Simulation summary

Task: estimate the DFT-r2SCAN result for Ca2Cu2Ag intermetallic (space group P4/mbm) (remark: metallic, and in good metals electrons carry most of the heat).
Answer: bulk over shear modulus 2.80, longitudinal sound speed 3.85 km/s, transverse sound speed 1.89 km/s, mean sound speed 2.13 km/s, Debye temperature 228 K and minimum lattice thermal conductivity 0.55 W/(m K)

Q: What does DFT-r2SCAN give for Y6BiAs2P3 (space group C2/m)?
A: The interband ε2 (3 eV) is 9.2 and the interband ε2 (5 eV) is 8.8.

Task: estimate the DFT-r2SCAN result for skutterudite Co2Ge3S3.
Answer: mean Bader basin volume (Co) 11.2 Å³, mean Bader basin volume (Ge) 15.8 Å³ and mean Bader basin volume (S) 19.3 Å³

Q: What does DFT-r2SCAN give for Mg8PdZn2 intermetallic (space group C2/m)?
A: The field gradient Vzz (Pd) is -2.17 ×10²¹ V/m², the field gradient's asymmetry (Pd) is 0.87, the quadrupole coupling size (Pd) is 34.7 MHz, the highest NQR line (Pd) is 9.38 MHz, the field gradient Vzz (Zn) is 2.09 ×10²¹ V/m² and the field gradient's asymmetry (Zn) is 0.61.

Q: What does DFT-r2SCAN give for La3Rh2Al9 (space group Immm)?
A: The elastic constant (C44) is 60.9 GPa, the elastic constant (C55) is 76.7 GPa and the elastic constant (C66) is 74.6 GPa.

Task: estimate the DFT-HSE06 result for barium hafnium telluride (Ba2HfTe4) (space group P21/m).
Answer: theoretical least direct gap 2.09 eV, theoretical band gap with spin-orbit coupling 2.01 eV and theoretical least direct gap with spin-orbit coupling 2.01 eV

Q: What does r²SCAN+rVV10 give for barium bismuth arsenide (Ba3BiAs) (space group P21/c)?
A: The volume is 41.5 Å³/atom.

Task: estimate the r²SCAN shifted to the HSE06 gap result for barium gallium oxide (Ba2Ga2O5) (space group Imma).
Answer: refractive index at 589 nm (along a) 2.02, refractive index at 589 nm (along b) 2.07 and refractive index at 589 nm (along c) 2.03